DFT results

Compound, Symmetry, Theory, Net magnetic moment [μB/atom]
Heusler MnIr2Al, Fm-3m, PBEsol, 1.00